Simulation summary

At the DFT-PBEsol level, CuPt-ordered GaInSb₂ (11-20) (R3m, #160) (8.9 Å thick film) shows a ⟨dNN⟩ of 2.687 angstrom, a slab thickness between the outermost nuclei of 7.632 angstrom and a minimum atomic pair distance r_min of 2.634 angstrom.